Simulation summary

cubic rhodium metal (space group Fm-3m, #225), Al_Rh-C_i pair, 3.36 Å pair in a 108-site cell, 3 host atoms common to both first shells, C–Rh coordination number 6 | r2SCAN | minimum C-Rh distance 1.99 Å